Calculated properties

At the DD-PBE0 on HSE06 geometries level, an O-site vacancy (V_{O}) in alpha-aluminum(III) oxide (R-3c, #167) (charge +1, spin 1/2, about C2 symmetry) shows a net unpaired spin on all aluminum atoms combined of 0.67 electrons and a net unpaired spin on all oxygen atoms combined of 0.32 electrons.

According to HSE06, Si on the Al site (Si_{Al}) in wurtzite aluminium nitride (charge 0, spin 1/2, about Cs symmetry) (remark: this charge is never the stable one) has a net unpaired spin on all aluminum atoms combined of 0.39 electrons, a net unpaired spin on all nitrogen atoms combined of 0.38 electrons and a net unpaired spin on all silicon atoms combined of 0.23 electrons.